wurtzite-structure AlN containing 8.33 at.% gallium and 8.33 at.% yttrium relative to total cations (stress-free, Al40Ga4Y4N48 SQS supercell, one configuration) was studied in HSE, where its static permittivity perpendicular to c (at fixed strain) equals 8.55 and its static permittivity along c (at fixed strain) equals 10.12.
Within r²SCAN, an In atom (bonded to 6 O; 3.71 Å from the defect) at an O vacancy holding one H (charge +1; as H on metal; the missing O was bonded to 1 In, 1 Ga and 2 Zn; nearest metals Ga at 2.0 Å, Zn at 2.2 Å, Zn at 2.4 Å, In at 3.0 Å and Ga at 3.1 Å) in amorphous InGaZnO4 (remark: such values missed their lab check, which had only other elements; a learned potential made the glass) is found to have a quadrupole coupling C_Q of ¹¹⁵In of -154 MHz and a field-gradient asymmetry η of 0.34.
Within HSE, an O vacancy in amorphous In-Ga-Zn oxide (In:Ga:Zn = 1:4:1) (174-atom sample no. 3) (remark: a learned potential made the glass; not checked against measurements; the RPA puts such levels lower in energy) is found to have a transition level below conduction band (+2/0, between each charge's most stable site) of 0.15 eV.
Within r2SCAN+rVV10, SiHCl3 on clean α-Al2O3(0001) (molecular adsorbate, areal density 0.73 nm⁻²) (remark: at best metastable, as a reacted form is lower in r2SCAN+rVV10; a bond of the surface opens) is found to have a shortest bond from adsorbate Cl to surface Al of 2.24 Å, a shortest bond from adsorbate H to surface Al of 1.69 Å, a shortest bond from adsorbate Si to surface O of 1.67 Å, a largest change in Si-Cl bond length on adsorption of 0.329 Å and a largest change in Si-H bond length on adsorption of 0.195 Å.
SiClN(C(CH3)(NCH(CH3)2))(CH(CH3)2)* on Co/Si-terminated CoSi(100) was studied in optB88-vdW//rev-vdW-DF2 (remark: the same calculation in rev-vdW-DF2 missed its lab check), where its formation energy (against CH4(g), NH3(g), SiH4(g), HCl(g) and H2(g)) equals 3.41 eV.
BCl* on Cu(111) was studied in optB88-vdW//rev-vdW-DF2 (remark: the same calculation in rev-vdW-DF2 missed its lab check), where its formation energy (against BH3(g), HCl(g) and H2(g)) equals -1.21 eV.
the gas-phase reaction NbCl4 → NbCl3 + Cl was studied in ωB97M(2)//PBE0-D3(BJ) (remark: not checked against measurements), where its bond dissociation enthalpy at 298 K equals 399.4 kJ/mol.
polar orthorhombic (Pca21) HfO2 with Pb on 9.38% of the cation sites and compensating vacancies on 4.69% of the O sites (stress-free, one quasi-random Hf29Pb3O61 cell) was studied in HSE (remark: not checked against measurements), where its Hill bulk modulus equals 155 GPa and its Hill shear modulus equals 88 GPa.
Within ωB97X-D3(BJ), the formation of NiH(tmeda)Cl and BH2Cl from Ni(tmeda)Cl2 and BH3 by gas-phase ligand exchange (tmeda: tetramethylethylenediamine) (remark: a ground state's spin is unsure) is found to have a Ni-H distance (new bond in the first product) of 1.56 Å, a Ni-H Mayer bond order (new bond in the first product) of 0.90 and a Hirshfeld charge on the Ni in the first product of 0.18 e.
Within harmonic transition-state theory on optB88-vdW//rev-vdW-DF2, splitting of SiHCH3* into co-products CH3* and SiH* on the (0001) face of ruthenium (remark: the same calculation in rev-vdW-DF2 missed its lab check on barriers; the barrier may be far too high, as the path may not begin at the reactant's lowest pose) is found to have a log10 of the backward rate constant in s⁻¹ (300 °C, per site at unit coverages) of 7.1.
A surface Mo atom (bonded to 10 Mo, and to I of the adsorbate; level with the adsorbate-free surface's top heavy atom; one of 6 alike) beside intact adsorbed HfI4 on bare Mo(110) slab (adsorbed at an areal density of 0.89/nm²) was studied in r2SCAN on r2SCAN+rVV10 geometries (remark: partly dissociated, with a bond stretched by over 18%), where its Bader charge of Mo (ground state) equals 0.06 e and its Bader charge of Mo (with the core hole, counting its charge) equals -0.38 e.
A substitutional Mn atom in diamond cubic Si (Fd-3m) (charge 0, spin 3/2, about C3v symmetry, nucleus: Si with 4 Si at 2.33 to 2.36 Å, 3.85 Å from the atom with the most spin, mean of 3 alike) was studied in HSE (remark: may be spin-contaminated; the isotropic part lacks core polarization), where its isotropic ²⁹Si hyperfine coupling a equals -2.95 MHz and its axial ²⁹Si hyperfine coupling b (A∥ = a + 2b) equals -0.29 MHz.